* fluorinated β-Ga2O3(010), with 2.9 terminal F and 8.7 bridging F per nm², etch step *GaF2 + *O + HF(g) + H2O(g) → *GaF2-F + *O-H + H2O(g) (HF splitting its H-F bond over GaF2 and O, with H2O as the proton's relay), at a site with one Ga that starts bonded to F at 1.75, F at 1.99, O at 1.87, O at 1.87 and O at 2.05 Å, 1.37 nm² cell: r2SCAN+rVV10 (remark: the surface is metastable, as it has a lower form) Ga-F distance at the transition state (a bond that the reaction forms) 1.83 Å, O-H distance at the transition state (a bond that the reaction forms, shorter of two) 1.00 Å, O-H distance at the transition state (a bond that the reaction forms, longer of two) 1.17 Å, F-H distance at the transition state (a bond that the reaction breaks) 1.57 Å, O-H distance at the transition state (a bond that the reaction breaks) 1.28 Å